Computed values

Crystal	Symmetry	Case	Theory	Remark	Result
cubic Ni	No. 225	Cd solute atom at the (111) surface, 12.0 Å terraces separated by type-A steps on unreconstructed (557), with one Cd atom adsorbed in a threefold hcp terrace hollow for every 7.3 Å of step	DFT-PBEsol	-	local magnetic moment on Cd 0.0 Bohr magnetons
HfO2	Pca21	C on O's site next to a vacancy of O, in its lowest form at each charge	DFT-HSE06	its two charges lie on unlike sites or axes; not checked against measurements	trap level Et − Ev (0/2-) 4.51 eV; pressure coefficient of ε(0/-2) − EV 5 meV/GPa; linear pressure coefficient of E_CBM − ε(0/-2) 4 meV/GPa
hexagonal AlN	No. 186	iron on the aluminum sublattice at a threading edge dislocation with b = 1/3⟨11-20⟩, Burgers vector 1/3⟨11-20⟩, line along [0001], glide plane (1-100), core structure: 4 ring, one defect per 10.0 Å of line	DFT-r2SCAN	this method missed its lab check in Si; the clean core has a lower form, which was corrected for; the core shifts or is rebuilt, so it depends on the defects' spacing	dislocation binding energy with the Fermi level at the middle of the band gap, positive if attractive, defect charge 0 in the bulk and -1 at the dislocation core 1.26 eV; defect–dislocation binding energy for q = +1, positive for attraction 1.31 eV; defect–dislocation binding energy for q = 0, positive for attraction 0.79 eV; defect–dislocation binding energy for q = -1, positive for attraction 1.90 eV
a free-standing (001) film of 6 cation layers cut from polar orthorhombic (Pca21) Hf0.5Zr0.5O2	-	polar axis c, Hf and Zr in alternate planes, 1×2 cell, with 2 × (OH⁻ added on the positive face and H⁺ added on the negative face), doped with 1 Si for Hf per 53 Å² cell, dopants in the middle layers	LDA on r2SCAN+rVV10 geometries	not checked against measurements; the doped film is only metastable	silicon doping energy ΔE for film + SiO2 (α-cristobalite) → doped film + HfO2 (monoclinic) 1.209 eV per Si
the aqueous equilibrium [Sc(H2O)7]³⁺ + C2H4NO2⁻ ⇌ [Sc(C2H5NO2)(OH)(H2O)4]²⁺ + 2 H2O	-	ligand, in any protonation state: glycinate	DLPNO-CCSD(T)/CBS//B3LYP-D4 plus ωB97M-V/SMD solvation with no outer waters	the same calculation in ωB97M-V/SMD missed its lab check; the method's mean absolute error on like measurements is 9.5 log units	decadic logarithm of the complexation constant at 25 °C 18.4
dissociative ionization of gas-phase RhF2 by electron impact to give RhF⁺ + F + 2e⁻	-	-	ωB97M-V//ωB97X-D3(BJ)	not checked against measurements	thermochemical threshold at 0 K 13.48 eV
Si-doped InP (F-43m, 6.1×10²⁰ cm⁻³, 3.12% of P sites substituted)	-	without spin-orbit coupling, r2SCAN+rVV10 cell size and shape kept as before doping, periodically spaced neutral dopants	HSE06 on r2SCAN geometries	not checked against measurements	ratio of free-hole concentration to dopant concentration 1; calculated intrinsic band gap of the host material 1.393 eV
a free-standing (100) film of 2 cation layers cut from polar orthorhombic (Pca21) Hf0.5Zr0.5O2	-	polar axis c, Hf and Zr in alternate planes, in-plane lattice relaxed, with areas as cut, bare, faces named by its polarization as cut	r2SCAN on r2SCAN+rVV10 geometries	not checked against measurements; the film left that phase as it relaxed, and what it became depends on the search	slab energy in excess of the bulk crystal divided by the total area of both surfaces 0.827 J/m2; excess energy over the monoclinic bulk crystal (space group P21/c) 713.0 meV per cation; vacuum level offset ΔE_vac (positive polar face minus negative polar face) 0.00 eV
hexagonal V2AlC	No. 194	Co at the C position (Co_C)	PBEsol on r2SCAN geometries	not checked against measurements	E_sol(Co), μ_Co = E_bulk(Co), μC = E(diamond) 4.44 eV
bare Ru(0001)	-	reaction HexSH → C6H13S* + H* (by S-H scission; HexSH = hexanethiol), 1.01 nm² cell, gas at 10 Pa	transition-state theory on r2SCAN+rVV10	this method missed its lab check on sticking probabilities; a lower path may exist; with estimated vibrations	log10(r_net / s⁻¹) per site at 150 °C, competing reactions neglected 4.4; log10(r_net / s⁻¹) per site at 250 °C, competing reactions neglected 4.3; log10(r_net / s⁻¹) per site at 350 °C, competing reactions neglected 4.3; log10(r_net / s⁻¹) per site at 450 °C, competing reactions neglected 4.3
reaction MoO2F2(g) + e⁻ → MoO2F(g) + F⁻(g)	-	-	CCSD(T)//ωB97X-D3(BJ)	not checked against measurements; some of this molecule's thresholds have a large triples correction	thermochemical threshold at 0 K 2.26 eV
β-Si3N4(0001) with 6.0 NH2 and 6.0 NH per nm²	-	Mo atom (in C10H24MoN3; bonded to 3 N, and to N of the surface) of the adsorbed product of the step N-H* + Mo(NtBu)2(NMe2)2 → N-Mo(NtBu)2(NMe2)* + HNMe2, coverage 0.67 per nm²	r2SCAN+rVV10	the product may have lower forms	shortest Mo–N bond 1.75 Å; largest bond length d(Mo–N) 1.97 Å; Mo–N bond length to the surface 1.97 Å; z − z(top heavy atom of the adsorbate-free surface) 1.9 Å
bare (100) face of TiN	-	reaction Ru(EtCp)2 → C14H17Ru* + H* (by C-H scission, on the surface's metal atoms; Ru(EtCp)2 = bis(ethylcyclopentadienyl)ruthenium) at a full inhibitor layer of bis(dimethylamino)dimethylsilane (bound by SiMe2(NMe2)2 → SiC4H12N* + C2H6N*; 1.1 per nm²), lateral cell area 1.78 nm², under 10 Pa of gas	transition-state theory on optB88-vdW//r2SCAN+rVV10	not checked against measurements; from a constrained structure, not a true saddle; other bonds change too; with estimated vibrations	log10 of the reverse rate constant in s⁻¹ at 250 °C 10.1
splitting of SiHOC(CH3)(CHC(CH3)(O))* on Mo(110) into co-product adsorbates acetylacetonate (acac*) and SiH*	-	acac: acetylacetonate	rev-vdW-DF2	not checked against measurements	ΔE_rxn (species adsorbed separately) -0.79 eV
Cl on O's site in amorphous In-Ga-Zn oxide (In:Ga:Zn = 1:4:1)	-	at an O site originally bonded to Ga at 1.83 Å, Ga at 1.92 Å, Ga at 2.15 Å, Fermi level at the conduction band minimum, against ½Cl2 and ½O2	HSE06 (relaxed in HSE06)	a learned potential made the glass; not checked against measurements; one site in one model; includes a lasting rearrangement of the glass	defect formation energy E^f[X^q] for q = -1 3.34 eV
amorphous InGaZnO4	-	H atom (of a hydroxyl; nearest O at 0.972 and 1.91 Å; its O has Zn at 1.94 Å (which has 4 O), In at 2.09 Å (5 O)) at interstitial H (charge +1; as a hydroxyl; nearest metals In at 2.6 Å, Ga at 2.7 Å, Zn at 2.7 Å, Zn at 2.8 Å and Ga at 3.0 Å)	LAK on r2SCAN geometries	such values missed their lab check, which had only other elements; a learned potential made the glass	C_Q(²H) 0.270 MHz; quadrupole asymmetry parameter η 0.04
IrCp adsorbed on Ir(111)	-	-	rev-vdW-DF2	this method missed its lab check	formation energy E_f with respect to solid iridium and gaseous CH4 and H2 4.91 eV
Al3Sc	Pm-3m	Sc vacancy	RPBE + dilute-defect thermodynamics with r2SCAN vibrations	the same calculation in r2SCAN missed its lab check on diffusion in compounds	lg cd at thermal equilibrium, 400 °C, stoichiometric material, cd per lattice site -8.4; lg cd at thermal equilibrium, 400 °C, +0.2 at.% Al off stoichiometry, cd per lattice site -2.7; lg cd at thermal equilibrium, 400 °C, +0.2 at.% Sc off stoichiometry, cd per lattice site -13.9
B2H6 adsorbed on the clean RuAl(110) surface	-	undissociated, 1.00 molecules/nm²	rev-vdW-DF2	the same calculation in r2SCAN+rVV10 missed its lab check; at best metastable, as a reacted form is lower in r2SCAN+rVV10	adsorption energy E_ads (negative = exothermic) -0.58 eV
InGaZnO4 in the R3m structure with 25% W occupancy of the Ga positions (dopant density 3.1×10²¹ cm⁻³)	-	crystalline, Ga and Zn in distinct layers, ordered neutral dopants, lattice constants fixed at pristine r2SCAN values, dopant site symmetry m, SOC neglected	DFT-r2SCAN	not checked against measurements; another form is close in energy, and other methods may prefer it; its carriers are neither clearly free nor bound	total moment μ_tot per dopant 2.6 Bohr magnetons; atom-resolved magnetic moment M(W) 1.80 Bohr magnetons; local magnetic moment on the neighbors of W 0.17 Bohr magnetons
gaseous Si(NEt2)2	-	name: bis(diethylamido)silicon	ωB97X-D3(BJ)	-	Si(center)–N(ligand) distance 1.728 Å; bond angle ∠(N–Si–N) 106 °
amorphous phase of In-Ga-Zn-O with 4:2:3 cation stoichiometry	-	Ga atom (neighbours O at 1.85, 1.85 and 1.89 Å; H at 1.60 Å; nearest metal Zn at 2.89 Å; 1.6 Å from the defect) at interstitial H (charge -1; as H on metal; nearest metals Ga at 1.6 Å, Zn at 2.0 Å, In at 2.7 Å, Zn at 3.0 Å and Zn at 3.3 Å)	DFT-r2SCAN	such values missed their lab check; a learned potential made the glass; usually not the lowest form at this charge; the sign means little, as η is near 1	nuclear quadrupole coupling constant C_Q of ⁷¹Ga 26.4 MHz; quadrupole asymmetry parameter η 0.92
polar orthorhombic (Pca21) ZrO2 with S on 6.25% of the anion sites	-	supercell of Zr32O60S4, σij = 0 for all components	DFT (LDA)	not checked against measurements	cell parameter a 5.265 Å; unit-cell dimension along the b axis 5.098 Å; c-axis lattice parameter 5.042 Å
5L-WS2 in the AbA BcB AbA CaC AcA configuration	-	stacking sequence read from the bottom up, capital letters denote anions	HSE06 on r2SCAN+rVV10 geometries	not checked against measurements	electrostatic potential offset of layer 2 relative to layer 1 (averaged over each layer's atoms, layers labelled from the bottom) -41.3 mV; electrostatic potential offset of layer 3 relative to layer 2 (averaged over each layer's atoms, layers labelled from the bottom) 49.4 mV; electrostatic potential offset of layer 4 relative to layer 3 (averaged over each layer's atoms, layers labelled from the bottom) 49.0 mV; electrostatic potential offset of layer 5 relative to layer 4 (averaged over each layer's atoms, layers labelled from the bottom) -6.5 mV
pseudomorphic Co on Rh(111)	-	3 monolayers	r2SCAN+rVV10	the slab's magnetism may be an artefact	work function 4.49 eV; minimum first-layer–substrate Rh distance 2.55 Å; Bader partial charge per atom in the first layer 0.17 e; absolute value of the Hirshfeld-projected spin moment per atom, top layer 1.98 Bohr magnetons; d-band center of the top layer relative to the Fermi level -1.81 eV
bare Co(0001)	-	Cl atom (bonded to 3 Co of the surface) of reacted SiHCl3 (split into Cl2Si (on Co), H (on Co) and Cl (on Co)), coverage 1.19 per nm²	r2SCAN on r2SCAN+rVV10 geometries	other products may be lower	net Bader charge of the chlorine atom in the ground state -0.54 e; final-state Bader charge of Cl, including the core-hole charge -0.04 e; gain in QTAIM electron population of the adsorbate due to the core hole (exaggerates the charge transfer) 0.58
non-crystalline SiC hydrogenated to 42 at.% H (cell formula Si40C44H60)	-	one Ar atom, at the migration bottleneck of one model cell, inside a ring containing 9 Si and 9 C, centre 1.56 Å from the nearest atom of the guest-free glass, minimum guest–host distance 2.09 Å (Ar–H)	PBE0-D3(BJ) on r2SCAN+rVV10 geometries	not checked against measurements; the glass is a bond-switching model	activation energy for permeation, from the gas phase to the top of the easiest path through the glass 2.12 eV; percolation barrier for diffusion through the glass, measured from the deepest site 2.39 eV
gas-phase reaction Rh(acac)(cod) → Rh(CH3)(cod) + CH3C(O)CHCO	-	acac: acetylacetonate, cod: 1,5-cyclooctadiene	rev-vdW-DF2//PBE0-D3(BJ)	the same calculation in ωB97M-V missed its lab check on main-group barriers; the saddle lies below the separated products; a bond opens before this saddle, over an unknown barrier	ΔH‡(298 K), single step 146.6 kJ mol⁻¹
a single Rh adatom at a B step (with a triangular microfacet), with Cu in every second site of its edge, of Rh(111)	-	-	transition-state theory on RPBE with PBEsol's prefactor	the same calculation in r2SCAN+rVV10 missed its lab check on barriers; the adatom is metastable, as it's lower once it enters or rearranges the surface; the added element's arrangement is assumed	rate constant k(25 °C) per path for descent of the step by hopping 0.0011 s⁻¹; rate constant k(100 °C) per path for descent of the step by hopping 1.2 s⁻¹; rate constant k(250 °C) per path for descent of the step by hopping 3800 s⁻¹; rate constant k(400 °C) per path for descent of the step by hopping 330000 s⁻¹
Si0.5Ge0.5(100)-(2×1), with one H on each dimer atom, after adsorbing 4.9 HF per nm²	-	removal of one surface atom as SiF3(g), 1.23 nm² cell	rev-vdW-DF2//r2SCAN+rVV10	not checked against measurements; a rebuilt layer, which a real surface needn't reach; an upper bound; one random arrangement of the alloy	minimum removal energy over the sites sampled, any ligands coming from the surface 3.01 eV
a-InGaO (In:Ga = 1:1)	-	In atom (neighbours O at 2.09, 2.11, 2.16, 2.18 and 2.28 Å; H at 2.44 Å; nearest metal Ga at 3.14 Å; 2.11 Å from the defect) at an O vacancy holding two H (charge +1; as H2; the missing O was bonded to 1 In and 2 Ga; nearest metals Ga at 1.8 Å, In at 2.1 Å, Ga at 3.0 Å, Ga at 3.0 Å and Ga at 3.2 Å)	HSE06 on r2SCAN geometries	not checked against measurements; a learned potential made the glass; it may ionize in a larger cell; this method's Ga and In couplings were 30 to 70% too small in two measured radicals; the isotropic part lacks core polarization; this form is never the stable one in HSE06	a_iso(¹¹⁵In) 1287 MHz; weakest principal hyperfine coupling to the indium-115 nucleus 1240 MHz; A_mid(¹¹⁵In) (hyperfine principal value of intermediate magnitude) 1245 MHz; ¹¹⁵In hyperfine coupling tensor principal component (largest in magnitude) 1375 MHz
H segregant at the Ti-terminated Mo(110)/TiN(111) coincidence interface	-	areal solute density 1/0.98 nm⁻², commensurate 14:13 surface cells, θ = 0.8°, ε(TiN) = 0.2%, -2.7%	DFT-PBEsol	the same calculation in r2SCAN missed its lab check; an idealized interface, with no sites tried inside the TiN	Rice-Wang change in work of separation per solute atom, solute on the Mo fracture surface (negative if embrittling) -0.29 eV